Simulation summary

Pd2VF7 (P42/mnm) was studied in r2SCAN+U, where its E_form equals -2.04 eV per atom.
BaGeTeO6 (P312, No. 149) was studied in r2SCAN, where its E_form equals -1.96 eV per atom.
ScFe2SbS5 (P21/m, No. 11) was studied in r2SCAN+rVV10, where its E_form equals -0.88 eV per atom.
Within r2SCAN, Co3VY (I-4m2, No. 119) is found to have an E_form of 0.03 eV per atom.
Within r2SCAN+rVV10, WSbO5 (P-1, No. 2) is found to have an E_form of -1.84 eV per atom.
Within r2SCAN, Nb8Si (P-62m, No. 189) is found to have an E_form of 0.08 eV per atom.
SnO2 (I4/m, No. 87) was studied in r2SCAN+U+rVV10, where its E_form equals -1.86 eV per atom. When SnO2 (rutile, P42/mnm) is measured, the formation enthalpy is -138.8 kcal/mol.
Within r2SCAN+rVV10, TbTm4OsTe4 (C2/m) is found to have an E_form of -1.26 eV per atom.
Within r2SCAN, Au7Sn2C (P-1) is found to have an E_form of -0.01 eV per atom.
Within r2SCAN+rVV10, ZrLa2CaSe6 (C2/c, No. 15) is found to have an E_form of -2.09 eV per atom.
Within r2SCAN, CoPSe (P213, No. 198) is found to have an E_form of -0.44 eV per atom.
Pd3C2 (C2/m, No. 12) was studied in r2SCAN, where its E_form equals 0.07 eV per atom.